At the r2SCAN+rVV10 shifted to the HSE06 gap level, C3H4N4Na2O7 (space group C2/c) shows a photon energy hν at the 1 per micron onset of direct absorption of 2.82 eV, a calculated blueshift of the absorption onset from the bandgap of 0.02 eV, a photon energy hν at the 10 per micron onset of direct absorption of 2.82 eV, a linear absorption coefficient (direct transitions, 589 nm) of 0.00 per μm and a maximum theoretical PV efficiency for a 0.5-micrometer-thick absorber (direct absorption only) of 6.4 %. At the r²SCAN level, Ti3NiC (space group Cmcm, orthorhombic) shows an electronic DOS at the Fermi energy of 0.66 per eV per atom. At the r²SCAN level, Ti2Rh3Al (space group P-3m1, trigonal) shows a Rh–Al nearest-neighbor distance of 2.55 Å and a Ti–Rh nearest-neighbor distance of 2.59 Å. At the r²SCAN level, Sb2P5O16 (space group Pc, monoclinic) shows an electron effective mass for density of states calculations of 3.5 m₀, an electron effective density of states (Nc) at 300 K of 1.6e+20 per cm³, a CB1–CB2 separation within the CBM spin channel of 0.00 eV, an energy separation to the opposite-spin conduction band minimum of 3.81 eV, a hole effective mass of 6.6 m₀ and an effective hole mass for density of states calculations of 4.5 m₀. According to r²SCAN, CoIr2Pt (space group P4mm, tetragonal) has a formation enthalpy of 0.02 eV/atom. According to r²SCAN, Rb2MoO2F4 (space group Cmc21, orthorhombic) has an effective hole mass parallel to a of 4.7 m₀ and a hole effective mass along c of 34 m₀. At the r2SCAN+rVV10 level, PtTe5 (space group P2/m, monoclinic) shows a resistivity × MFP, worst axis of 104 ×10⁻¹⁶ Ω m². At the r²SCAN level, CuZnSb (space group F-43m, cubic) shows a bulk modulus B of 87 GPa.